First-principles data

(110)-oriented chalcopyrite CuGaSe₂ surface, 5.9 Å thick film by r2SCAN => electron affinity χ 4.62 eV; vs lab value: CuGaSe2 (I-42d): electron affinity 4 eV
InSbSTe₂ (#6), 2D sheet, 2-layer by r²SCAN+D3(BJ) (remark: doubtful) => electron affinity χ 5.44 eV
(100)-oriented CaPb₄S₅ surface (#71), 8.3 Å thick film by r2SCAN => electron affinity χ 2.73 eV
(001)-oriented CsAuTeSe₂ surface (#15), 7.3 Å thick film by PBEsol+D3 => electron affinity χ 3.11 eV
Ga5P3As2 (Imm2), (100) surface, 3.9 Å film by r²SCAN+D4 => electron affinity χ 3.60 eV
Y₂Ge₃N₄O₃, (100) slab, thickness ≈ 8 Å, indices referred to the ordered cell by HSE03 => electron affinity χ 3.48 eV
CoTeI (#12), 2D sheet, 2-layer by rVV10 => electron affinity χ 4.53 eV
(11-20)-oriented ordered In₀.₆Al₀.₄P₀.₈Sb₀.₂ surface (#160), 8.3 Å thick film by PBEsol => electron affinity χ 4.13 eV